Computed values

When Ti2FeIr2PdAl2 (No. 115) is calculated with r2SCAN meta-GGA, the B0 is 202 GPa.
When Ga3Al4P6N (No. 160) is calculated with PET-MAD-S 1.6 (machine-learned potential), the B0 is 87 GPa.
When La3CoGa5 (No. 189) is calculated with PET-OMat-S (machine-learned potential), the B0 is 63 GPa.
When MnScSb2 (P-3m1) is calculated with r2SCAN meta-GGA, the B0 is 63 GPa.
When Ba2CaS3 (No. 164) is calculated with r2SCAN meta-GGA, the B0 is 49 GPa.
When Fe3CoPtNi (No. 99) is calculated with EAM (force field) (remark: doubtful: it relaxed to a cell whose proportions differ from the given one's by over 8%), the B0 is 194 GPa.
We ran DFT (PBEsol) on ScMn2Zn4 (No. 139) (remark: not the ground state) and found that its B0 is 89 GPa.
When TlCuF3 (No. 221) is calculated with r2SCAN meta-GGA, the B0 is 90 GPa.
When BiInF6 (R-3) is calculated with r2SCAN meta-GGA, the B0 is 16 GPa.
We ran PET-MAD-S 1.6 (machine-learned potential) on SrCu2SnSb2 (No. 164) and found that its B0 is 53 GPa.
When Mg3BN3 (P4/mmm) is calculated with SevenNet-l3i5 (machine-learned potential), the B0 is 110 GPa.
We ran DFT (PBEsol) on Ga2PtNiN (No. 123) (at 10 GPa) and found that its B0 is 214 GPa.
We ran PET-OMat-S (machine-learned potential) on Ga2STe2 (No. 44) and found that its B0 is 21 GPa.
When Ag5Pt4Ni (No. 47) is calculated with EAM (force field), the B0 is 183 GPa.
We ran PET-OMAD-S (machine-learned potential) on In3B2N5 (C2/m) and found that its B0 is 136 GPa.
When V9Nb2 (No. 12) is calculated with PET-OMAD-S (machine-learned potential), the B0 is 160 GPa.
We ran DFT (PBEsol) on Ti2WB2 (No. 127) and found that its B0 is 245 GPa.
We ran MACE-MPA-0 (machine-learned potential) on CoAuAg4Sn6 (P-3m1) and found that its B0 is 60 GPa.
When ZrTeSe (No. 164) is calculated with r²SCAN+D3(BJ), the B0 is 30 GPa.
We ran PET-OMat-S+D3(BJ) (machine-learned potential) on AgCuIn2Te4 (No. 121) and found that its B0 is 46 GPa.
When CuSnCl3 (No. 6) is calculated with DFT (PBEsol), the B0 is 14 GPa.
When YInF6 (No. 148) is calculated with DFT-LDA (remark: doubtful: it relaxed to a cell whose proportions differ from the given one's by over 8%), the B0 is 52 GPa.
When pseudobrookite-type dialuminium titanium pentaoxide is calculated with HISS, the B0 is 216 GPa.
We ran DFT (PBEsol) on GdCu2O4 (No. 88) and found that its B0 is 169 GPa.
We ran SevenNet-l3i5 (machine-learned potential) on PdSn3P4 (No. 7) and found that its B0 is 47 GPa.
We ran DFT (PBEsol) on TiFeNiZn (No. 216) and found that its B0 is 193 GPa.
We ran MACE-MPA-0 (machine-learned potential) on Nb2Fe3Co (No. 166) and found that its B0 is 170 GPa.
We ran DFT (PBEsol) on Ba2Cd2AsSbF2 (No. 99) (on the lattice of Ba2Zn2AsSbF2) and found that its B0 is 68 GPa.
We ran PET-OMat-S+D3(BJ) (machine-learned potential) on C10H4Cl2N4Te4 (No. 14) (remark: doubtful: it relaxed to a cell whose proportions differ from the given one's by over 8%) and found that its B0 is 15 GPa.
When Fe5Ga2Ge (No. 139) is calculated with SevenNet-0 (machine-learned potential), the B0 is 163 GPa.
We ran MACE-MPA-0 (machine-learned potential) on AlB7P6As2 (No. 156) and found that its B0 is 124 GPa.
When VMnFeAl (No. 216) is calculated with MACE-MPA-0 (machine-learned potential), the B0 is 188 GPa.